Simulation summary

When YAgSn2 [P4/mmm] is calculated with r2SCAN, the states at Fermi level is 0.413 per eV per atom. We ran r2SCAN on CaPb2F6 [I4/mmm] and found that its electronic permittivity is 2.87, its lowest optical vibration is 55 cm⁻¹ and its top vibration frequency is 398 cm⁻¹. When Sc2HS [P63/mmc] is calculated with a learned potential, which relaxed it where DFT didn't, the volume, as a learned potential alone relaxes it is 14.80 Å³ per atom, the formation energy, as a learned potential alone relaxes it is -1.116 eV per atom and the energy above rivals, as a learned potential alone relaxes it is 195 meV per atom. We ran r2SCAN+rVV10 on Hg<sub>3</sub>S<sub>2</sub>I<sub>2</sub> [Imma, #74] and found that its net moment is 0.0 μB per atom. We ran linear response in PBEsol on Na<sub>2</sub>PtAg<sub>3</sub> [R-3m, #166] and found that its electron-phonon coupling λ is 0.16. We ran r2SCAN+rVV10 on RaPdHgIn2 [I4mm] and found that its energy of formation is -0.5 eV per atom. We ran r2SCAN on ThOCl [P4/nmm, #129] and found that its density is 8.55 g/cm³, its energy above competing phases is 232 meV/atom, its cohesive energy is 6.30 eV/atom and its states at Fermi level is 0.58 per eV per atom. We ran vdW-DF-cx on Na<sub>2</sub>BaSnS<sub>4</sub> [I-42m, #121] and found that its density is 3.42 g/cm³. As measured, Na2BaSnS4 (tetragonal, I-42d) has a density of 3.498 g/cm³ (single crystal, calculated from X-ray cell).